Calculated properties

Crystal & System & Functional & Remark & BE(Hf 4f7/2) relative to E$_{vac}$ of the surface prior to adsorption (single-line experimental calibration) [eV] \\
\hline
clean monoclinic HfO$_2$($\bar{1}$11) surface & surface Hf atom (bonded to 6 O, and to O of the adsorbate; 1.1 Å below the adsorbate-free surface's top heavy atom) beside intact adsorbed N2O, surface coverage 0.76 nm⁻² & r²SCAN ΔSCF on r²SCAN+rVV10 geometries & its lab check passed, but had no case like this; its calibration, in a metal, may not carry over; less sure for a transition metal in a compound & 21.88 \\